MnTe2Zn in Pmmm, #47 / DFT (PBEsol) / V/N 22 A^3/atom
WMoS2Te2 in P3m1, +1.5% biaxial strain in the (0001) plane / PBE+D3(BJ) / V/N 21 A^3/atom